Simulation summary

Crystal & Space group & Case & Functional & Remark & Lattice thermal conductivity within one 100 nm grain (a) [W/(m K)] & Lattice thermal conductivity within one 100 nm grain (b) [W/(m K)] & Lattice thermal conductivity within one 100 nm grain (c) [W/(m K)] \\
\hline
Sr4Zr4O11 & Pm & at 300 K & r2SCAN & - & 2.3 & 1.8 & 2.3 \\
KNaPrTaO5 & P4/nmm & at 300 K & r2SCAN & - & 2.4 & 2.4 & 1.4 \\
LaNiTeO6 & C2 & at 300 K & r2SCAN+U & - & 4.7 & 4.5 & 4.2 \\
CoV2S6 & C2/m & at 600 K & r2SCAN+rVV10 & metallic, and in good metals electrons carry most of the heat; the lattice part leaves out scattering by electrons, so may be too high & 1.0 & 10 & 4.6 \\
LaZnAsO & R-3m & at 300 K & r2SCAN & - & 4.8 & 4.8 & 2.2 \\
Ba2Gd(CO3)2F3 & Pbcn & at 300 K & r2SCAN & - & 1.3 & 1.3 & 1.3 \\
Mg2MnSc2S6 & C2/m & at 600 K & r2SCAN & - & 1.6 & 1.2 & 1.3 \\
InRhF6 & C2/m & at 300 K & r2SCAN+rVV10 & - & 3.2 & 0.93 & 2.8 \\
RbMnP & P4/nmm & at 300 K & r2SCAN+rVV10 & - & 4.9 & 4.9 & 1.1 \\
Ca3TeO6 (tricalcium tellurate) & R-3 & at 600 K & r2SCAN & - & 3.4 & 3.4 & 3.0 \\
Zn2MnO4 & P4322 & at 300 K & r2SCAN+U & - & 4.8 & 4.8 & 5.1 \\
SrYScTe4 & P2/m & at 300 K & r2SCAN+rVV10 & - & 2.6 & 2.9 & 1.7 \\
Ni3PdO6 & R3 & at 600 K & r2SCAN+U & - & 6.3 & 6.3 & 5.5 \\
BaGa2O4 (barium gallate) & Cmc21 & at 600 K & r2SCAN & - & 1.2 & 1.2 & 1.3 \\
BaP3 & C2/m & at 300 K & r2SCAN & - & 2.9 & 1.9 & 1.5 \\
InAlTeO6 & P-31c & at 300 K & r2SCAN & - & 9.1 & 9.1 & 7.9 \\